1. titanium cobalt antimonide (space group #189): DFT-r2SCAN net spin moment 0.00 μ_B/atom
2. ordered Hf0.75Zr0.25O2 (space group #15): DFT-r2SCAN B0 193 GPa
3. ordered W0.5Mo0.5O3 (space group #31): r2SCAN+U+rVV10 average volume per atom 12.3 A^3/atom
4. Zr16Pb15PoO48 (space group #8): DFT-r2SCAN ΔHf -2.68 eV atom⁻¹